DFT results

r2SCAN predicts that substitutional Ru on the Ni sublattice at the NiAl(110)/N-terminated wurtzite AlN(0001̄) coincidence interface (one solute atom per 0.93 nm², matched at 8:11 surface cells, rotated by 12.4°, AlN strained by 3.7% and -2.7%) (remark: not checked against measurements; an idealized interface, with no sites tried inside the AlN; the conductor would break within itself first) has a free-surface segregation energy from a substitutional site in bulk NiAl (negative if bound) (solute on the NiAl fracture surface) of -0.01 eV. r2SCAN gives titanium on Ni sites in the NiAl(110) / Si-terminated 3C-SiC(111) coincidence interface (one solute atom per 1.16 nm², matched at 10:14 surface cells, rotated by 10.9°, SiC strained by 1.4% and -0.6%) (remark: not checked against measurements; an idealized interface, with no sites tried inside the SiC; includes a transfer of charge that parted faces wouldn't have) a free-surface segregation energy from a substitutional site in bulk NiAl (negative if bound) (solute on the SiC fracture surface) of -1.11 eV. r2SCAN gives Mo substituting for Ni at the Σ5 (310)[001] symmetric tilt grain boundary in NiAl with the CsCl structure (one solute atom per 0.78 nm²) (remark: not checked against measurements; the host has moments that may be an artifact) a free-surface segregation energy from a substitutional site in bulk NiAl (negative if bound) (solute left where the cleavage finds it) of 0.10 eV.